DFT results

Boltzmann transport at a constant relaxation time (r2SCAN's bands fitted to HSE06's, with spin-orbit coupling) gives CdBe4Te5 (I-4) (temperature: 900, bands: hse06, doping: 19) a thermoelectric power from the band structure alone for 10¹⁹ holes/cm³ at 900 K of 408 μV/K, a conductivity mass of holes (p = 10¹⁹ cm⁻³, T = 900 K) of 0.51 m_e, a hole Fermi-surface complexity factor (carrier density 10¹⁹ cm⁻³, T = 900 K) of 1.9, a (S²σ)_max for hole doping (CRTA, τ = 10 fs, T = 900 K) of 31.0 μW/(cm K²), a doping-optimized p-type power factor along the most favorable axis at 900 K for a 10 fs scattering time of 31.4 μW/(cm K²) and a p-type PF_best/PF_worst at 900 K and the optimal doping for the best axis of 1.0.

the Bethe-Salpeter equation for an X-ray absorption spectrum (on r2SCAN's bands) gives rhombohedral NaDyS2 (R-3m) a X-ray absorption cross section at the first maximum of the sulfur K edge from the Bethe–Salpeter equation of 0.21 Mb.

r2SCANh gives triclinic La4Sb2O9 (P1) a total (electronic + ionic) dielectric constant of 11.1.

r²SCAN gives Sc3Sb2Se (P-3m1) a ρ of 5.34 g/cm³, a cohesive energy of 4.63 eV/atom and a DOS(EF) of 0.332 per eV per atom.

r²SCAN gives tetragonal Cu2AlBS4 (I-4) a shear modulus of elasticity of 50 GPa and an elastic modulus (E) of 129 GPa.

r2SCAN0 gives Ba2Ge3O8 (P21/c) (remark: without LO-TO splitting) a highest phonon wavenumber at q = 0 (without LO–TO splitting) of 958 1/cm.

AMSET without the carriers' screening of phonons (r2SCAN's bands fitted to HSE06's, with spin-orbit coupling) predicts that hexagonal ScGaO3 (P63cm) has a fraction of electron scattering due to polar phonons in the pure crystal at 900 K of 99 %, an AMSET n-type PF_best/PF_worst at 900 K and the optimal doping for the best axis of 1.2, a maximum n-type power factor along the best axis at 900 K (AMSET) of 2.6 μW/(cm K²), an electrical conductivity at an electron concentration of 10¹⁹ cm⁻³ and 900 K (AMSET) of 15 S/cm and a μn from AMSET at 900 K and 10¹⁹ electrons/cm³ of 9 cm2/V·s.

r2SCAN+U gives orthorhombic Ca2CuO3 (Immm) (remark: without scattering by spins) a r2SCAN+U phonon thermal conductivity in the a direction at 300 K from Boltzmann transport theory of 8.75 W/(m·K), a lattice thermal conductivity along the b axis at 300 K (BTE, r2SCAN+U) of 11.35 W/(m·K), a lattice thermal conductivity along the c axis at 300 K (BTE, r2SCAN+U) of 9.04 W/(m·K), a r2SCAN+U Boltzmann-transport lattice thermal conductivity κl along the highest-κ direction at 300 K of 11.35 W/(m·K) and a κl,avg (300 K, isotopically pure, BTE, r²SCAN+U) of 9.84 W/(m·K).